First-principles data

Ru4IrNi3 (Fmm2, orthorhombic); PET-OMat-S (machine-learned potential); bulk modulus 257 GPa
Ti2WPdSi4 (Pm, monoclinic); MACE-MPA-0 (machine-learned potential) (remark: doubtful: it relaxed to a cell whose proportions differ from the given one's by over 8%); bulk modulus 141 GPa
ScInN2 (P3m1); MACE-MPA-0 (machine-learned potential); bulk modulus 116 GPa
Sr2Hg4CdSn (R-3m); PET-OMAD-S (machine-learned potential); bulk modulus 41 GPa